DFT results

WMoIrPt intermetallic in No. 47 by HSE06 hybrid DFT (remark: without LO-TO splitting) → ω$_{max}$(Γ) 198 cm^-1
Sn$_3$CGe$_2$ in No. 119 by r2SCAN meta-GGA → volumetric mass density 5.905 g/cc, nearest-neighbor distance averaged over all atoms 2.463 Å, lattice parameter a 4.070 Å, cell length c 17.43 Å, average distance from the Sn site to the atoms in its nearest-neighbour shell 2.463 Å
RuPt$_2$Li intermetallic in No. 123, on the lattice of RuPt2Au by HSE06 hybrid DFT → electronic DOS in a window of about ±0.2 eV centered on the Fermi energy 0.681 states/eV per atom, ⟨v$_F$⟩ 4.860 10⁵ m/s
K$_2$HSI in No. 11 by DFT-LDA → formation energy from the elements -1.2 eV per atom
TiCuAl$_2$ intermetallic in No. 44, on the lattice of CoCuAl2 by DFT (PBEsol) (remark: without LO-TO splitting) → ω$_{max}$(Γ) 493 cm^-1
LuScZnIn intermetallic in No. 139, +3% biaxial strain in the (110) plane by SG4 → volume per atom 22 Å³/atom
LaHgHfP$_3$ (lanthanum mercury hafnium phosphide) in No. 11 by DFT (PBEsol) → calculated E$_{gap}$ 0.0 eV
BaAg$_2$SnS$_4$ (barium silver tin sulfide) in No. 23, -3.6% uniaxial strain along [010] by DFT-LDA → calculated E$_{gap}$ 0.2 eV [expt.: unstrained BaAg2SnS4 (orthorhombic, I222): band gap 1.77 eV (single crystal)]
SiO$_2$ in No. 5, -2.4% biaxial strain in the (010) plane, other dimensions held by r2SCAN+rVV10 → calculated E$_{gap}$ 6.3 eV [expt.: unstrained SiO2 (amorphous): band gap 8.9 eV (approximate)]
TaSn$_3$S$_5$Se$_3$ in No. 6 by r2SCAN meta-GGA → electronic DOS in a window of about ±0.4 eV centered on the Fermi energy 0.159 states/eV per atom
InGa$_5$As$_6$ (indium gallium arsenide) in No. 157 by r2SCAN meta-GGA → hole conductivity effective mass (directional harmonic mean) 0.121 mₑ
AuAgCl$_6$ (gold silver chloride) in No. 148 by DFT (PBEsol) → C33 44.60 GPa, C44 13.69 GPa, Poisson's ratio (Voigt–Reuss–Hill average) 0.284, longitudinal sound velocity v$_l$ (polycrystalline) 2.551 km s⁻¹, polycrystalline transverse sound velocity 1.401 km s⁻¹, elastic Debye temperature θ$_D$ 161.7 K
BaCaGe$_2$O$_6$ in No. 225, on the lattice of BaSrGe2O6 by HSE12 → calculated smallest valence-to-conduction band gap at the same k-point 2.150 eV
Ga5Al2SbAs6 in R3m by PET-OMAD-S+D3(BJ) (machine-learned potential) → C44 31.65 GPa, Poisson's ratio (Voigt–Reuss–Hill average) 0.275, empirically estimated Vickers hardness 5.388 GPa, longitudinal sound velocity v$_l$ (polycrystalline) 4.768 km s⁻¹, polycrystalline transverse sound velocity 2.655 km s⁻¹, elastic Debye temperature θ$_D$ 310.3 K
TlMgRhI$_6$ (thallium magnesium rhodium iodide) in No. 149 by PET-MAD-S 1.6 (machine-learned potential) → incompressibility 13 GPa
Cu9Sn2Rh in Immm by HSE06 hybrid DFT → electronic DOS in a window of about ±0.4 eV centered on the Fermi energy 0.314 states/eV per atom, excess enthalpy over a mechanical mixture of I4/mmm Cu$_3$Sn and I4/mmm Cu$_3$Rh -5.697 meV per atom